Calculations on CaC2S2O6F6 (calcium trifluoromethanesulfonate) (R-3, No. 148) with r2SCAN+rVV10 yield a bulk elastic modulus of 9 GPa.